Calculated properties

[PBEsol+D3] wurtzite zinc monoselenide [P6_3mc], biaxially strained by +2% in the (0001) plane: strain energy = 7.123 meV atom⁻¹, mean biaxial stress (tension positive) = 2.460 GPa
[DFT-LDA] ordered InTe0.5Se0.25S0.25 [Fmm2], (010) in-plane biaxial strain of +2%, no out-of-plane cell relaxation: strain energy = 5.386 meV atom⁻¹, mean biaxial stress (tension positive) = 1.484 GPa
[r²SCAN] K2SbNbO6 [Pm], +1.5% shear strain between [100] and [010]: strain energy = 1.187 meV atom⁻¹, shear stress = 1.597 GPa
[PBE+D3(BJ)] BiSb3S2Te4 [R3m], biaxially strained by +2.4% in the (001) plane: strain energy = 7.854 meV atom⁻¹, mean biaxial stress (tension positive) = 1.738 GPa
[PET-OMat-S (machine-learned potential)] SnSi5C6 [P3m1], biaxially strained by +1.5% in the (0001) plane: strain energy = 7.253 meV atom⁻¹, mean biaxial stress (tension positive) = 6.606 GPa
[SevenNet-l3i5 (machine-learned potential)] Sr2SbVO6 [Pm], uniaxial [100] strain of -1%: strain energy = 0.489 meV atom⁻¹, axial stress under uniaxial loading (tensile positive) = -0.955 GPa
[GGA-PBE] ordered Mg0.25Cd0.25Hg0.5Te [Pmm2], +1.5% [001] uniaxial strain, lateral dimensions fixed: strain energy = 1.014 meV atom⁻¹, axial stress under uniaxial loading (tensile positive) = 0.647 GPa
[MEAM (force field)] Fe3Ni2 intermetallic [C2/m], uniaxial [001] strain of -1.5%: strain energy = 2.368 meV atom⁻¹, axial stress under uniaxial loading (tensile positive) = -4.386 GPa
[r²SCAN+SOC] LiBiTi2O6 (lithium bismuth titanium oxide) [R3], biaxially strained by +2% in the (0001) plane: strain energy = 7.556 meV atom⁻¹, mean biaxial stress (tension positive) = 5.126 GPa
[PET-OMAD-S (machine-learned potential)] PdAuSn8 intermetallic [C222], biaxially strained by +2% in the (001) plane: strain energy = 5.268 meV atom⁻¹, mean biaxial stress (tension positive) = 1.691 GPa
[SevenNet-0 (machine-learned potential)] ordered Cd0.25Zn0.75Se [Pmm2], biaxially strained by +3.6% in the (100) plane: strain energy = 17.84 meV atom⁻¹, mean biaxial stress (tension positive) = 3.121 GPa
[MACE-MPA-0 (machine-learned potential)] CoNiGeSi [P2_1], biaxially strained by -1.5% in the (010) plane: strain energy = 4.509 meV atom⁻¹, mean biaxial stress (tension positive) = -4.190 GPa